Calculated properties

C at the Au Σ11 (113) symmetric tilt GB with [1-10] tilt axis (fcc), one solute atom per 0.71 nm² / DFT (r2SCAN) (remark: not checked against measurements) / segregation energy to the free surface from an interstitial site in bulk gold, solute left where cleavage leaves it (negative if bound) -1.13 eV